- OH-terminated amorphous SiO₂ (4.1 OH nm⁻²), reaction O-H* + O-Zr(NEt2)3* → (O)2Zr(NEt2)2* + HNEt2 (later ligand exchange; following O-H* + Zr(NEt2)4 → O-Zr(NEt2)3* + HNEt2; the grafted Zr is bonded to one O of the surface), A_cell = 1.45 nm²: HSE06-D3(BJ)//r²SCAN+rVV10 (remark: r2SCAN+rVV10 missed its lab check on barriers; may be largely strain; one patch of a glass that a learned potential made) energy barrier 0.12 eV, activation barrier for the reverse reaction, starting from the adsorbed products 0.62 eV, largest energy rise from any state to any later state along the reaction coordinate, including product desorption 0.42 eV